{"compound": "C21H15BrO", "space_group": "Cc", "method": "r2SCAN+rVV10 shifted to the HSE06 gap", "n (E ∥ b, λ = 589 nm)": 1.64, "RI at 589 nm (close to the ab-plane normal)": 1.98, "refractive index for 589 nm light polarised at an angle of 8° to the a-axis": 2.68}
{"compound": "C9H12N2O5", "space_group": "P2_1", "method": "HSE06 hybrid DFT", "computed direct gap Eg^dir [eV]": 5.36, "computed band gap including spin-orbit coupling [eV]": 5.34}
{"compound": "CuNi4Hf", "space_group": "F-43m", "method": "r2SCAN meta-GGA", "closest Ni–Ni contact distance [Å]": 2.33, "minimum Hf–Ni interatomic distance [Å]": 2.75, "minimum Ni–Cu interatomic distance [Å]": 2.75}
{"compound": "Al2Ir2NiTi2Mg", "space_group": "P-4m2", "system": "Ir-193 Mossbauer data", "method": "r2SCAN meta-GGA", "⟨δ⟩ relative to Ir metal [mm/s]": 1.20}
{"compound": "CuNi14V", "space_group": "P4/mmm", "method": "r2SCAN meta-GGA", "net magnetic moment μ [μB per atom]": 0.5}
{"compound": "Ba3Cu4Al4", "space_group": "I-43m", "method": "r2SCAN meta-GGA", "remark": "elastically unstable", "calculated density [g/cc]": 4.99}
{"compound": "Cs2TeI4Cl2", "space_group": "I4/mmm", "method": "r2SCAN+rVV10", "I-site Vzz [×10²¹ V/m²]": 58.3, "EFG asymmetry (I)": 0.00, "I quadrupolar coupling constant CQ (absolute value) [MHz]": 971, "highest nuclear quadrupole resonance frequency of iodine [MHz]": 291, "Cl-site Vzz [×10²¹ V/m²]": 17.2, "EFG asymmetry (Cl)": 0.00}
{"compound": "Ac2Mn2S5", "space_group": "C2/m", "method": "r2SCAN shifted to the HSE06 gap", "computed E_onset − Eg [eV]": 0.45, "direct absorption onset at α = 10 μm⁻¹ [eV]": 3.30, "589 nm absorption coefficient due to k-conserving transitions [per μm]": 0.00, "photovoltaic efficiency limit of a 0.5 μm film from direct optical transitions [%]": 11.7}
{"compound": "La2Ga3Al3", "space_group": "Pm", "method": "r2SCAN meta-GGA", "closest Al–Al contact distance [Å]": 2.71, "minimum Ga–Al interatomic distance [Å]": 2.72, "minimum La–Ga interatomic distance [Å]": 3.18}
{"compound": "VTe5", "space_group": "Cmcm", "method": "r2SCAN+rVV10", "average QTAIM charge of V [e]": 1.17, "average QTAIM charge of Te [e]": -0.23}
{"compound": "La3SmN4", "space_group": "P2/c", "method": "r2SCAN meta-GGA", "[10−1]-direction electron mass [m₀]": 0.21, "[101]-direction electron mass [m₀]": 0.33, "b-axis electron effective mass [m₀]": 0.56}
{"compound": "C7H6N2O8", "space_group": "C2", "method": "r2SCAN+rVV10", "bulk modulus B0 [GPa]": 19}
{"compound": "Sr5Te4S", "space_group": "I4/mmm", "method": "r2SCAN+rVV10", "bulk modulus B0 [GPa]": 38}
{"compound": "GaSO5H", "space_group": "C2/c", "method": "r2SCAN meta-GGA", "electron density-of-states effective mass [m₀]": 0.47, "effective conduction band density of states (300 K) [per cm³]": 8.2e+18, "CB1–CB2 separation [eV]": 3.02, "hole effective mass [m₀]": 2.6, "density of states effective mass of holes [m₀]": 4.6, "effective DOS Nv (T = 300 K) [per cm³]": 2.5e+20}
{"compound": "EuCsAt3", "space_group": "Cmcm", "method": "r2SCAN+rVV10", "size of the spin moment per europium atom with spin-orbit interaction included [μ_B]": 6.93}
{"compound": "CrAl3Ca4SiBO14", "space_group": "P1", "method": "r2SCAN+U", "hole mass 2° off the a-axis [m₀]": 5.0}